Simulation summary

Ta2V2AuC3 (P63/mmc) by r2SCAN → average Bader charge of Ta 1.95 e, average Bader charge of V 1.37 e, average Bader charge of Au -0.88 e, average Bader charge of C -1.92 e
CuInZrTe2Se (Cmcm) by r2SCAN+rVV10 → principal EFG component V_zz at the Cu site 1.70 ×10²¹ V/m², η_Q(Cu) 0.55, magnitude of e²qQ/h at the Cu site 9.05 MHz, highest pure quadrupole resonance frequency of copper 4.75 MHz, principal EFG component V_zz at the In site -1.80 ×10²¹ V/m², η_Q(In) 0.43
Mg-Ag-Ga compound Mg6AgGa3 (P2_1/m) by r2SCAN → average Bader charge of Mg 1.43 e, average Bader charge of Ag -2.18 e, average Bader charge of Ga -2.13 e
NaInGa2Br8 (P-3) by r2SCAN+rVV10 → average Bader volume per Na atom 9.4 Å^3, average Bader volume per In atom 35.5 Å^3, average Bader volume per Ga atom 12.5 Å^3, average Bader volume per Br atom 38.0 Å^3